r2SCAN predicts that an extra La atom in amorphous MgSiO3 (charge +1, mean over cells' lowest sites) (remark: this method missed its lab check; a learned potential made the glass) has a separation of the lanthanum atom from its closest neighbor of 2.28 Å.

r2SCAN predicts that interstitial La in amorphous HfSiO₄ (charge state +1, ground-state site in each structural model, averaged over models) (remark: this method missed its lab check; a learned potential made the glass; charge or spin leaves the guest in some cells) has a separation of the lanthanum atom from its closest neighbor of 2.41 Å.